First-principles data

Within PET-MAD-S 1.6 (machine-learned potential), HgBe4S3Se2 in Imm2 is found to have a ΔHf of -0.88 eV/atom.

YRu2Cd3 in P6/mmm was studied in rev-vdW-DF2 (remark: doubtful: it includes the strain energy of another functional's geometry), where its ΔHf equals 0.16 eV/atom.

Sc2Cu2Al in Immm was studied in r2SCAN meta-GGA, where its ΔHf equals -0.38 eV/atom.

CsRbCd2SbP in P-3m1 was studied in GGA-PBEsol, where its ΔHf equals -0.31 eV/atom.

Cu2ZnZrS4 in Pmn21 was studied in GGA-PBEsol, where its ΔHf equals -0.80 eV/atom.

Within PET-MAD-S 1.6 (machine-learned potential), YScSb in P4/nmm is found to have a ΔHf of -1.01 eV/atom.

Within MACE-MPA-0 (machine-learned potential), TaWMo2C4 in P3m1 is found to have a ΔHf of -0.13 eV/atom.

Within r2SCAN meta-GGA, Ti2TaMn in I4/mmm (remark: doubtful: it includes the strain energy of another functional's geometry) is found to have a ΔHf of -0.01 eV/atom.

Ti5V2 in R-3m was studied in RPA@r²SCAN, where its ΔHf equals 0.08 eV/atom.

CoAg5 in P4/mmm was studied in GGA-PBEsol, where its ΔHf equals 0.18 eV/atom.

Within r2SCAN meta-GGA, Ba3Sc2O7 in I4/mmm is found to have a ΔHf of -3.05 eV/atom.

Within r²SCAN+D4, C8H6I4 in P-1 is found to have a ΔHf of -0.04 eV/atom.

Within HSE06 hybrid DFT, TiRh in P4/mmm is found to have a ΔHf of -0.90 eV/atom. Measurements on TiRh (phase not stated) find a formation enthalpy of -143 kJ/mol (calorimetry at 1400 K, high-temperature mixing calorimetry).

Within MACE-MPA-0 (machine-learned potential), Hf4TiVN4 in Cm is found to have a ΔHf of -1.44 eV/atom.

Ba4Hf3S10 in I4/mmm was studied in r2SCAN meta-GGA, where its ΔHf equals -2.19 eV/atom.

Within SOGGA11, NaTlRuF6 in F-43m (remark: doubtful: it includes the strain energy of another functional's geometry) is found to have a ΔHf of -1.78 eV/atom.

Within optPBE-vdW, ScTi2NbO7 in Cmcm (remark: doubtful: it includes the strain energy of another functional's geometry) is found to have a ΔHf of -3.05 eV/atom.

Within r2SCAN meta-GGA, Cu3BiTe4 in C2/m is found to have a ΔHf of -0.01 eV/atom.

HfTi4C5 in R-3m was studied in PET-OMat-S (machine-learned potential), where its ΔHf equals -0.87 eV/atom.

Ag4Cd4Bi in I4/mmm was studied in PET-OMat-S (machine-learned potential), where its ΔHf equals 0.00 eV/atom.

Ga4Al3P3Sb4 in R3m was studied in GGA-PBEsol, where its ΔHf equals -0.18 eV/atom.

MgBi2O6 in C2/m was studied in r2SCAN meta-GGA, where its ΔHf equals -1.23 eV/atom.

Within LAK, CaCu in Pm-3m is found to have a ΔHf of -0.01 eV/atom.

TiNiCu2 in P4/nmm was studied in DFT-LDA (remark: doubtful: it includes the strain energy of another functional's geometry), where its ΔHf equals -0.19 eV/atom.

Pd2Cu7Sn3 in P3m1 was studied in GGA-PBEsol, where its ΔHf equals -0.12 eV/atom.

NbRh2 in I4/mmm was studied in r2SCAN meta-GGA, where its ΔHf equals -0.31 eV/atom.

Within BEEF-vdW, W2MoSi5C8 in R3m (remark: doubtful: it includes the strain energy of another functional's geometry) is found to have a ΔHf of 0.14 eV/atom.

Within AM05, MoIrCu4 in F-43m is found to have a ΔHf of 0.11 eV/atom.

Within r²SCAN+rVV10, PdGeSe4 in P2/m (remark: doubtful: it includes the strain energy of another functional's geometry) is found to have a ΔHf of -0.27 eV/atom.

CoRu6 in R-3m was studied in GGA-PBEsol, where its ΔHf equals 0.15 eV/atom.

Within DFT-LDA, Sr2Pt3LiAs4 in P-4m2 (remark: doubtful: it includes the strain energy of another functional's geometry) is found to have a ΔHf of -0.87 eV/atom.

Within SCAN, CaSnN2 in P4/nmm (remark: doubtful: it includes the strain energy of another functional's geometry) is found to have a ΔHf of -0.37 eV/atom.